Calculated properties

* 3C-SiC (F-43m), Ba on Si's site: r²SCAN (remark: the spin is unsure) μ_Ba in the PAW sphere at defect charge state q = 0 0.13 μB, μ_Ba in the PAW sphere at defect charge state q = -1 0.08 μB